We ran r²SCAN on r²SCAN+rVV10 geometries on a surface Si atom (bonded to H and 3 Si; 1.5 Å below the adsorbate-free surface's top heavy atom) beside reacted SiH3(NMe2) (split into C2H8FNSi (with F from the slab, with no bond to the surface) and H (on Si)) on Si(100)-(2×1) with the dangling bond of every dimer atom saturated by one F (areal coverage of 0.85 per square nanometer) (remark: other products may be lower) and found that its ground-state Bader charge of Si is 0.72 e and its Bader charge of Si with the core hole (hole charge included) is -0.72 e.